Simulation summary

Calculations on akimotoite (magnesium metasilicate) (+1.5% (0001) biaxial strain) with MACE-MPA-0 (machine-learned potential) yield an energy relative to the unstrained cell of 6.430 meV/atom and a mean in-plane stress, positive in tension of 7.429 GPa.
Calculations on NbTaSc₂O₈ (space group P2) (under uniaxial strain of +2.4% in the [100] direction) with LDA yield an energy relative to the unstrained cell of 3.056 meV/atom and a uniaxial stress, positive in tension of 3.794 GPa.
With PET-OMAD-S (machine-learned potential), we obtain for CuAgMg (space group Imma) (under uniaxial strain of -1% in the [010] direction) an energy relative to the unstrained cell of 0.519 meV/atom and a uniaxial stress, positive in tension of -1.037 GPa.
With PBE+D3(BJ), we obtain for zincblende cadmium sulfide (under uniaxial strain of +2% in the [111] direction) an energy relative to the unstrained cell of 1.864 meV/atom and a uniaxial stress, positive in tension of 1.323 GPa.
With rigid-ion Morse (force field), we obtain for anatase-type tin dioxide (+2.4% (001) biaxial strain, out-of-plane dimension fixed) an energy relative to the unstrained cell of 20.58 meV/atom and a mean in-plane stress, positive in tension of 9.672 GPa.
With rigid-ion Morse (force field), we obtain for MgCoO2 (space group Pmmm) (+2% biaxial strain in the (100) plane, other dimensions held) an energy relative to the unstrained cell of 8.857 meV/atom and a mean in-plane stress, positive in tension of 7.085 GPa.
With PET-OMat-S (machine-learned potential), we obtain for anhydrite II (calcium sulfate) (-2.4% (001) biaxial strain) an energy relative to the unstrained cell of 7.537 meV/atom and a mean in-plane stress, positive in tension of -4.090 GPa.
Calculations on open-framework silicon (Si24) (under uniaxial strain of -3.6% in the [010] direction) with Tersoff (force field) yield an energy relative to the unstrained cell of 10.64 meV/atom and a uniaxial stress, positive in tension of -4.174 GPa.
With GFN1-xTB (tight binding), we obtain for rocksalt lead selenide (under uniaxial strain of -1% in the [111] direction) an energy relative to the unstrained cell of 0.392 meV/atom and a uniaxial stress, positive in tension of -0.482 GPa.
Calculations on Co₂Fe₃Ti (space group Cmmm) (-3% (010) biaxial strain) with PET-OMat-S (machine-learned potential) yield an energy relative to the unstrained cell of 21.18 meV/atom and a mean in-plane stress, positive in tension of -10.01 GPa.
With PBE, we obtain for marcasite FeS2 (space group Pnnm) (+1% biaxial strain in the (001) plane) an energy relative to the unstrained cell of 2.636 meV/atom and a mean in-plane stress, positive in tension of 3.240 GPa.
With LDA, we obtain for Al₂GaInO₆ (space group Cm) (+1.5% (010) biaxial strain, out-of-plane dimension fixed) an energy relative to the unstrained cell of 5.991 meV/atom and a mean in-plane stress, positive in tension of 5.844 GPa.
Calculations on HfTa2W2C5 (space group Imm2) (-1.2% uniaxial strain along [010]) with SevenNet-l3i5 (machine-learned potential) yield an energy relative to the unstrained cell of 2.679 meV/atom and a uniaxial stress, positive in tension of -6.521 GPa.
With PBE, we obtain for strontium magnesium niobate (space group P3̄m1) (under uniaxial strain of -0.5% in the [112̄0] direction) an energy relative to the unstrained cell of 0.206 meV/atom and a uniaxial stress, positive in tension of -1.033 GPa.
Calculations on δ′-niobium nitride (space group P6₃/mmc) (under uniaxial strain of +1% in the [0001] direction) with PET-OMAD-S (machine-learned potential) yield an energy relative to the unstrained cell of 1.326 meV/atom and a uniaxial stress, positive in tension of 4.269 GPa.
With PET-MAD-S 1.6 (machine-learned potential), we obtain for C₃Si (space group P3m1) (strained +1.2% in shear between [0001] and [11̄00]) an energy relative to the unstrained cell of 0.896 meV/atom and a shear stress of 2.842 GPa.